DFT results

* Bi2 Ga1 Y6 (space group P6̄2m, no. 189), neutral Y monovacancy (VY) (12-fold site), 27-atom supercell: GGA-PBEsol N(E) within ~0.4 eV of EF 1.236 states/eV per atom
* Fe2 Mn2 Ni3 (space group I4mm, no. 107), Pt dopant on a Ni site (PtNi) (next to 4 Fe, 4 Mn and 4 Ni), x_Pt = 6.67%: GGA-PBEsol (remark: doubtful) N(E) within ~0.4 eV of EF 1.209 states/eV per atom, spin polarisation of the electronic states near the Fermi level 6.07 %, total magnetic moment per cell 23.74 μ_B, highest spin moment of any atom 2.491 μ_B
* Au1 Zr1 (space group P4/mmm, no. 123), Pt dopant on an Au site (PtAu), sublattice concentration 1/16: r²SCAN N(E) within ~0.4 eV of EF 0.965 states/eV per atom
* AlB2-type MgB2 (space group P6/mmm), Bi substituting for Mg, 4.17% Bi: r2SCAN+SOC N(E) within ~0.4 eV of EF 0.212 states/eV per atom
* Hf1 N1 Ti1 (space group P3m1, no. 156), S dopant on a N site (SN), sublattice concentration 1/9: r²SCAN N(E) within ~0.4 eV of EF 0.618 states/eV per atom
* Ag3 Sn1 (space group I4/mmm, no. 139), neutral Ag monovacancy (VAg) (site 2 of 2), 32-atom supercell: r²SCAN (remark: doubtful) N(E) within ~0.4 eV of EF 0.262 states/eV per atom
* face-centered cubic Pt, Nb on a lattice site (NbPt), x_Nb = 3.7%: WC N(E) within ~0.4 eV of EF 1.305 states/eV per atom
* ZrRh2Cu (space group P4/mmm), Pt substituting for Cu, 1 in 8: GGA-PBEsol (remark: doubtful) N(E) within ~0.4 eV of EF 0.810 states/eV per atom
* Ba6Ag5Ga (space group C2/m), neutral Ag vacancy (site 1 of 3), 24-atom cell: rev-vdW-DF2 N(E) within ~0.4 eV of EF 0.792 states/eV per atom
* Au6Ag (space group P4/mmm), Ni substituting for Ag, 1 in 4: HSE N(E) within ~0.4 eV of EF 0.230 states/eV per atom
* RhCuAl2 (space group Cmme): r²SCAN N(E) within ~0.4 eV of EF 0.108 states/eV per atom
* Mg1 Ni9 Y2 (space group R3m, no. 160): vdW-DF-cx N(E) within ~0.4 eV of EF 1.085 states/eV per atom, spin polarisation of the electronic states near the Fermi level -1.24 %, highest spin moment of any atom 0.018 μ_B
* Ag1 Pd5 (space group P4/mmm, no. 123), neutral Pd monovacancy (VPd) (site 3 of 3), 54-atom supercell: r2SCAN+D3(BJ) N(E) within ~0.4 eV of EF 1.345 states/eV per atom
* O12 Sc1 Sr4 Ti3 (space group Im3̄m, no. 229), neutral Sc on the Ti site (ScTi), 40-atom supercell: optPBE-vdW N(E) within ~0.4 eV of EF 0.467 states/eV per atom
* Ge4 Ir3 La2 Zn1 (space group C222, no. 21), neutral Ir monovacancy (VIr) (5-fold site), 30-atom supercell: r²SCAN N(E) within ~0.4 eV of EF 0.499 states/eV per atom
* ScNbPd14 (space group P4/mmm), neutral Pd vacancy (site 1 of 5), 32-atom cell: r²SCAN N(E) within ~0.4 eV of EF 0.957 states/eV per atom
* Al4 Ir1 Si2 Y1 (space group P4/mmm, no. 123), Ni dopant on an Ir site (NiIr), sublattice concentration 1/4: r²SCAN N(E) within ~0.4 eV of EF 0.277 states/eV per atom
* Sc3Zr3MnSb2 (space group P-62m), neutral Mn-on-Zr antisite, 27-atom cell: GGA-PBEsol (remark: doubtful: it relaxed to a cell whose proportions differ from the given one's by over 8%) N(E) within ~0.4 eV of EF 1.065 states/eV per atom, spin polarisation of the electronic states near the Fermi level -2.57 %, total magnetic moment per cell 3.322 μ_B, highest spin moment of any atom 3.057 μ_B
* Cl6 Cs2 Pb1 Pd1 (space group Fm3̄m, no. 225), Cu dopant on a Pd site (CuPd), sublattice concentration 1/4: r²SCAN (remark: doubtful) N(E) within ~0.4 eV of EF 0.166 states/eV per atom, spin polarisation of the electronic states near the Fermi level -25.36 %, highest spin moment of any atom 1.152 μ_B
* Ni3 Si4 Ti2 (space group P2₁/c, no. 14), Hf dopant on a Ti site (HfTi), sublattice concentration 1/8: GGA-PBEsol N(E) within ~0.4 eV of EF 0.459 states/eV per atom
* Ni1 S1 Sb1 (space group P2₁3, no. 198): DFT-LDA N(E) within ~0.4 eV of EF 0.480 states/eV per atom
* Al5 Co3 Ni4 Ti2 (space group P4mm, no. 99), Li dopant on a Ni site (LiNi) (site 3 of 4), x_Li = 12.5%: r²SCAN N(E) within ~0.4 eV of EF 0.621 states/eV per atom
* As1 Ba4 La4 Sb3 (space group Amm2, no. 38): r²SCAN N(E) within ~0.4 eV of EF 0.987 states/eV per atom, isotropic shear modulus μ (Hill approximation) 16.69 GPa, Young's modulus (Voigt–Reuss–Hill average) 43.21 GPa, energy relative to the composition-weighted average of BaLaSb and BaLaAs in their I4/mmm forms 6.593 meV/atom, νH 0.295, aggregate compressional wave velocity VP 3.169 km/s
* Si2 Zr1 (space group C2/c, no. 15), Au dopant on a Si site (AuSi) (next to 4 Si and 4 Zr), sublattice concentration 1/20: HSE N(E) within ~0.4 eV of EF 0.195 states/eV per atom
* Hf2CrSi2 (space group P4/mbm), Ti substituting for Cr, 1 in 6: GGA-PBEsol N(E) within ~0.4 eV of EF 0.548 states/eV per atom
* Fe1 Ni1 Pd1 Pt1 (space group I4̄m2, no. 119), neutral Pt on the Pd site (PtPd), 32-atom supercell: r²SCAN N(E) within ~0.4 eV of EF 0.732 states/eV per atom, spin polarisation of the electronic states near the Fermi level -61.42 %, total magnetic moment per cell 39.27 μ_B, highest spin moment of any atom 3.426 μ_B
* NbW6Mo (space group Cmmm), Ta substituting for Nb, 1 in 4: HSE N(E) within ~0.4 eV of EF 0.315 states/eV per atom
* F6 Hg2 Nb1 (space group P3̄1m, no. 162), neutral Hg monovacancy (VHg), 27-atom supercell: HSE12s N(E) within ~0.4 eV of EF 0.060 states/eV per atom
* Al3 Zn3 Zr2 (space group Pmmm, no. 47), Sc dopant on a Zr site (ScZr), sublattice concentration 1/8: HSE N(E) within ~0.4 eV of EF 0.238 states/eV per atom
* Co1 Ni3 Pd2 Sn8 (space group P1, no. 1): N12 N(E) within ~0.4 eV of EF 0.482 states/eV per atom
* As1 Pt1 Y1 (space group P6₃/mmc, no. 194), Ca dopant on an Y site (CaY) (site 2 of 2), x_Ca = 25%: optPBE-vdW N(E) within ~0.4 eV of EF 0.332 states/eV per atom
* Ni1 V7 (space group Im3̄m, no. 229), Co dopant on a Ni site (Co_Ni), sublattice concentration 1/4: r²SCAN N(E) within ~0.4 eV of EF 1.297 states/eV per atom